| Crystal | Space group | System | Method | Remark | Result |
|---|---|---|---|---|---|
| InAl₇N₈ | Cm, monoclinic | C-on-In substitution, an ordered alloy | r²SCAN | - | number of unpaired electrons in the +1 charge state 0.0; number of unpaired electrons in the 0 charge state 1; number of unpaired electrons in the -1 charge state 0.0; C local moment for q = 0 (PAW sphere) 0.44 μ_B |
| O-covered W(110) (8.0 O atoms per nm² on the terrace) | - | etch step *WO2 + *O → WO3(g) (the W is an adatom, and takes O from the terrace), 1.13 nm² cell | RPBE//r2SCAN+rVV10 | not checked against measurements | reaction energy with the separated products as the final state 3.76 eV; reaction energy to the adsorbed products, before desorption 0.08 eV; energy to desorb the gaseous product 3.68 eV; ΔE_r to the lowest-energy adsorbed product found -0.31 eV; product desorption energy, starting from its lowest-energy adsorption mode found 4.07 eV |
| cleavage of chlorine from surface-bound SiCl₄, with SiCl₃ and Cl both staying adsorbed, on tetragonal WSi₂(112) terminated by silicon | - | - | optB88-vdW//rev-vdW-DF2 | the same calculation in rev-vdW-DF2 missed its lab check; the saddle is mainly another motion than the bond's breaking | activation energy (E_a) relative to the adsorbed reactant state 0.43 eV; saddle-point energy with respect to the gaseous reactant -0.08 eV |
| gas-phase ion-pair dissociation e⁻ + BH(AsH₃) → B(AsH₃)⁺ + H⁻ + e⁻ | - | - | CCSD(T)//ωB97X-D3(BJ) | not checked against measurements; a ground state's spin is unsure; a species has a lower, rearranged form; the neutral has a lower form | thermochemical threshold at 0 K 9.43 eV |
| a-TiO₂ slab with 4.1 surface OH per nm² | - | reaction Mo(MeCp)(CO)2(NO) → Mo(MeCp)(CO)(NO)* + CO (Mo(MeCp)(CO)2(NO) = dicarbonyl(methylcyclopentadienyl)(nitrosyl)molybdenum), 1.46 nm² cell | HSE06-D3(BJ)//r2SCAN+rVV10 | r2SCAN+rVV10 missed its lab check on barriers; one patch of a glass that a learned potential made | activation energy from the adsorbed state 1.48 eV; energy of the transition state with respect to the separated reactants 0.28 eV |
| a-Ga-Zn-O (cation ratio Ga:Zn = 1:1) | - | Zn atom (neighbours O at 1.85 and 2.00 Å; nearest metal Ga at 2.71 Å; 2.17 Å from the defect) with the most spin in its sphere at an O vacancy (charge +1; the missing O was bonded to 2 Ga and 1 Zn; nearest metals Ga at 1.9 Å, Zn at 2.2 Å, Ga at 2.9 Å, Ga at 3.0 Å and Ga at 3.6 Å) | r²SCAN | not checked against measurements; a learned potential made the glass; the isotropic part lacks core polarization; this form is never the stable one in HSE06 | isotropic ⁶⁷Zn hyperfine coupling constant 365 MHz; smallest-magnitude ⁶⁷Zn A-tensor principal component 353 MHz; ⁶⁷Zn hyperfine principal value (intermediate in magnitude) 356 MHz; largest-magnitude principal value of the ⁶⁷Zn hyperfine tensor 385 MHz |
| α-quartz SiO2 | P3221 | B on Si's site next to interstitial H, charge +1, spin 1/2, about C1 symmetry, nucleus: H with 1 O at 0.98 Å, part of the defect, 2.92 Å from the atom with the most spin | HSE | HSE06, which gave the structure, may spread the hole too far | ¹H isotropic hyperfine coupling constant 0.09 MHz; ¹H anisotropic hyperfine constant b (A∥ = a + 2b) 2.46 MHz; net unpaired spin inside the atomic Voronoi polyhedron -0.001 electrons |
| Ti₂AlC | P6₃/mmc, hexagonal | vacancy-mediated migration of Ag, on Al's site, paired with a vacancy of Al | RPBE on r2SCAN geometries | not checked against measurements; activation energies built on it missed their lab check | in-plane migration barrier, (001) plane 0.83 eV; peak energy of the highest impurity–vacancy exchange step, measured from the most strongly bound impurity–vacancy pair 0.33 eV |
| α-aluminium oxide | - | Si-on-O substitution, charge +4, Si relaxed off the site, like an interstitial beside a vacancy, no free-carrier scattering, 1e20 defects/cm³, averaged over directions | r2SCAN + T-matrix and Boltzmann transport | this method missed its lab check on dopants that give free carriers; the defect's scattering is probably a little low | thermal conductivity (lattice part, 200 K) 39.4 W/m·K; thermal conductivity (lattice part, 400 K) 19.3 W/m·K; thermal conductivity (lattice part, 600 K) 13.8 W/m·K |
| diamond cubic Si | Fd-3m | B on Si's site next to interstitial C, in its lowest form at each charge | HSE | - | formation energy change ΔE_form at the VBM for defect charge +1 and a -1.5% hydrostatic change in cell volume -36 meV; formation energy change ΔE_form at the VBM for defect charge +1 and a +1.5% hydrostatic change in cell volume 34 meV; formation enthalpy change of the defect in charge state +1 with uniaxial loading along [110] to -1% strain, preferred orientation, Fermi energy at the valence-band edge 1 meV; formation enthalpy change of the defect in charge state +1 with uniaxial loading along [110] to +1% strain, preferred orientation, Fermi energy at the valence-band edge -9 meV |
| CrB-type ZrNi | - | r2SCAN structure, axes a < c < b | r2SCAN with spin–orbit coupling + Boltzmann transport with a constant relaxation time | the same calculation in r2SCAN missed its lab check on Hall coefficients for a constant mean free path; the lattice has imaginary phonons at 295 K in one or more functionals; a component's sign depends on the scattering that is assumed | initial slope dρ_H/dB of the ordinary Hall resistivity for B ∥ a at 295 K (negative if electron-like) -2.72 ×10⁻¹⁰ m³/C; ordinary Hall coefficient R_0 at 295 K in a weak field parallel to b (negative for electron-like carriers) 0.283 ×10⁻¹⁰ m³/C; ordinary part of the weak-field Hall coefficient at 295 K for H//c (R_H < 0 if electron-like) -2.41 ×10⁻¹⁰ m³/C; ordinary R_H at 295 K (low-field limit, directional average, negative if electron-like) -1.61 ×10⁻¹⁰ m³/C |
| Si segregated to the Σ11 (113)[11̄0] symmetric tilt GB in face-centred cubic Al | - | substituting for Al, 7.56 solute atoms per nm² | LAK + Landauer transport | the same calculation in r2SCAN missed its lab check on pure metals' clean boundaries; may not be converged | Δγ_GB (specific resistance change from the clean GB) 0.052 fΩ m²; specific resistance 0.413 fΩ m²; mean electron reflectivity 36.8 %; Landauer conductance per unit area 0.8910 ×10¹⁵ S/m² |